First-principles data

Crystal & Symmetry & System & Theory & Remark & Result & lab value \\
\hline
ordered Hf1.5Zr0.5O2STe & P1, triclinic & - & MACE-MPA-0 (machine-learned potential) & - & vt (polycrystal) 2.013 km/s; Debye temperature from elastic wave velocities 263.7 K & - \\
2H-GaAs & - & - & PBE & - & formation enthalpy -0.34 eV per atom & GaAs (F-43m): formation enthalpy -17.7 kcal/mol, or -0.384 eV/atom (298 K) \\
LiCo2O4 & P2/m & neutral O vacancy (5-fold site), 28-atom cell & PBE & - & average outward breathing displacement of the defect's nearest neighbours 0.070 Å; largest displacement magnitude among host-lattice atoms 0.355 Å & - \\
Pt5Pd2NiSi8 & Pm, monoclinic & gallium-for-silicon substitution (GaSi) (site 1 of 8), x_Ga = 12.5% & PBE & - & unit-cell parameter a 6.042 Å; lattice parameter b 3.546 Å; lattice parameter c 11.24 Å; average bond length at the dopant site (8 nearest neighbors) 2.636 Å; volumetric strain based on volume per atom 0.798 % & - \\
Ba2AlTaO6 & P4/mmm & Sn substituting for Al, 1 in 4 & PBE & doubtful & net magnetic moment of the simulation cell (spin only) 0.110 μB; maximum spin magnetic moment on a single atom 0.022 μB & - \\
ordered In0.5Ga0.5Sb & C2, monoclinic & - & PET-MAD-S 1.6+D3(BJ) (machine-learned potential) & - & formation enthalpy -0.20 eV per atom & - \\
wurtzite InAs & P63mc, hexagonal & (10-10) surface, slab thickness = 7.4 Å & PBE+D3(BJ) & - & IP 4.88 eV & InAs (F-43m): ionisation energy 5.42 eV \\
ordered Zr0.5Ti0.5O2 & P2/c, monoclinic & (001) surface, slab thickness = 10.2 Å & LDA & doubtful: it includes the strain energy of another functional's geometry & surface energy per unit area 1.38 J/m^2 & - \\
WMoS4 & R3m & neutral F interstitial, 24-atom cell, from the pure elements & LDA & doubtful: it includes the strain energy of another functional's geometry & E_f -0.50 eV & - \\
Cd2AsBr & R3m, rhombohedral & free-standing 2D crystal, 2-layer stack & LAK & doubtful & work function φ 4.55 eV & - \\
WSSe & P-6m2 & neutral S vacancy, 24-atom cell, from the pure elements & PBE+D3(BJ) & - & E_f 3.73 eV & - \\
ordered In0.25Al0.75As & Cm, monoclinic & (010) surface, slab thickness = 4.1 Å & PET-OMat-S+D3(BJ) (machine-learned potential) & - & surface energy per unit area 0.73 J/m^2 & - \\
Pt6GaSn & P4/mmm, tetragonal & - & PBE & - & average volume per atom 16.0 Å³/atom & - \\
NbWSi4 & C2/m, monoclinic & (100) surface, slab thickness = 8.0 Å & PBEsol & - & average distance from each atom to its closest neighbor 2.552 Å; slab thickness between the outermost nuclei 6.397 Å; minimum atomic pair distance r_min 2.528 Å & - \\
HgZn2S3 & P63mc & neutral Zn vacancy (site 2 of 2), 36-atom cell & LDA & doubtful: the moment doesn't fit the electron count, so bands are partly filled on this k-mesh & net magnetic moment of the simulation cell (spin only) 0.635 μB; maximum spin magnetic moment on a single atom 0.117 μB & - \\
GaAlO3 & R32 & neutral O vacancy (site 2 of 2), 40-atom cell, from the pure elements & PBE+D3 & doubtful: it includes the strain energy of another functional's geometry & E_f 4.85 eV & - \\